Simulation summary

With r²SCAN, we obtain for Sc5SiSe5 (space group Cm) an E_form of -1.7 eV per atom.

Calculations on D019 Mn₃Ga (space group P6₃/mmc) with r²SCAN yield a planar-surface α_s of 46 %, a visible light transmission (VLT) at 10 nm film thickness of 29.9 %, a plasmonic quality factor −ε_1/ε_2 at 555 nm of 0.00 and a reflectance at 555 nm of 46 %.

With r2SCAN+rVV10, we obtain for GdPdSi₃ (space group I4mm) (remark: the magnetic order is undecided) a maximum on-site magnetic moment of 7.05 μ_B, a saturation magnetization of 0.95 T, an absolute value of the spin polarization at E_F of 7 % and a FM stabilisation energy against the most favourable competing order of 3 meV per magnetic atom.

With r²SCAN, we obtain for BaPbSi₂O₆ (space group P2₁) an E_form of -2.8 eV per atom.

With r2SCAN+rVV10, we obtain for the (011̄2) facet of La₂TeS₂ (space group P3̄m1) a surface energy σ of 0.7 J/m2.

Calculations on NdRhCu (space group Imma) with r²SCAN (remark: 4f moments left out) yield a magnetic moment per atom of 0.0 Bohr magnetons per atom.

Calculations on HfMoP (space group P6̄2m) with r2SCAN+rVV10 yield an ω_p (E ∥ a) of 2.12 eV, a plasma frequency for light polarized along b of 2.12 eV, a c-axis plasma frequency of 3.32 eV and a largest principal value of the plasma frequency tensor of 3.32 eV.

With r²SCAN, we obtain for AsSe₂ (space group C2) an E_form of -0.1 eV per atom.

Calculations on spinel CdSc₂Se₄ with HSE yield a calculated bandgap of 1.4 eV.

Calculations on Nb₃WTe₂S₆ (space group Imm2) with r²SCAN yield a median-to-maximum ratio of the plasma frequencies along the three principal axes of 0.79, a planar-surface α_s of 66 %, a visible light transmission (VLT) at 10 nm film thickness of 44 %, a plasmonic quality factor −ε_1/ε_2 at 633 nm of 0.00, a reflectance at 633 nm of 33 % and a difference in %R between polarizations (λ = 633 nm) of 10 points.

Calculations on Ta6Fe7 (space group R-3m) with r2SCAN+rVV10 yield an average volume per atom of 14 Å3/atom.

With r²SCAN, we obtain for NaHgIn₄ (space group Cmmm) a calculated density of 7.43 g cm⁻³, an energy relative to the most stable decomposition products of 28 meV/atom, an atomization energy per atom of 1.97 eV per atom and a N(E_F) of 0.36 per eV per atom.

Calculations on the (321) surface of Tl2ZnSnTe4 (space group I-42m) with r2SCAN+rVV10 yield a surface energy σ of 0.4 J/m2.

Calculations on SrCuGe₃ (space group I4mm) with r²SCAN yield an average volume per atom of 20 Å3/atom.

Calculations on ScMn₂B₄ (space group Immm) with r²SCAN yield an average volume per atom of 9 Å3/atom.

Calculations on pseudobrookite magnesium dititanate with r²SCAN yield a lattice thermal conductivity κ_a at 300 K from r2SCAN BTE calculations of 10.86 W/m·K, a κ_L along b at 300 K (r2SCAN, phonon BTE) of 9.24 W/m·K, a c-axis κ_lat at 300 K from first-principles Boltzmann transport (r²SCAN) of 9.68 W/m·K, a κ-weighted median phonon MFP (r2SCAN, BTE, 300 K) of 72.8 nm, a κ_L (avg., isotopically pure, 300 K, r2SCAN-BTE) of 9.97 W/m·K and a Γ_4ph/Γ_total of heat-carrying phonons at 300 K (r2SCAN, BTE) of 7.1 %.

Calculations on the (001) facet of NaAgO (space group I4/mmm) with r²SCAN yield a surface energy σ of 0.4 J/m2.

With r2SCAN+U, we obtain for Ca3MgFe2(CO3)6 (space group P-1) a maximum on-site magnetic moment of 3.49 μ_B, a saturation magnetization of 0.00 T and a FM stabilisation energy against the most favourable competing order of -2 meV per magnetic atom.

Calculations on beta-yttrium(III) fluoride with HSE yield a calculated bandgap of 10.1 eV.

Calculations on the (121) facet of YScSe₃ (space group Pnma) with r²SCAN yield a surface energy σ of 0.6 J/m2.

Calculations on Ag₃In₂ (space group P3̄m1) with r²SCAN yield a root mean square Fermi velocity of 11.74 10⁵ m/s, an ω_p (E ∥ a) of 6.59 eV, a plasma frequency for light polarized along b of 6.59 eV and a c-axis plasma frequency of 6.30 eV.

Calculations on CoP2O6 (space group C2/c) with r²SCAN yield a calculated density of 3.39 g cm⁻³, an energy relative to the most stable decomposition products of -37 meV/atom and an atomization energy per atom of 5.27 eV per atom.

With r²SCAN, we obtain for Gd5Y3O12 (space group I212121) an incompressibility of 144 GPa.

With r²SCAN, we obtain for Cu₃AsSe₄ (space group Pmn2₁) an incompressibility of 68 GPa.